{"compound": "non-crystalline InGaZnO₄", "system": "O atom (bonded to 1 In, 1 Ga and 1 Zn; 2.68 Å from the defect) at interstitial H (charge +1; as a hydroxyl; nearest metals Zn at 2.3 Å, Zn at 2.5 Å, In at 2.5 Å, In at 2.6 Å and In at 2.8 Å)", "method": "r²SCAN", "remark": "not checked against measurements; a learned potential made the glass; without the cell's charged background, about 0.2 eV higher per unit of positive charge; with the core hole its sign may differ", "initial-state O 1s core-level binding energy shift relative to the O average in the defect-free film [eV]": -0.31, "O 1s binding energy shift without final-state effects, relative to the same atom in the absence of the defect [eV]": 0.02}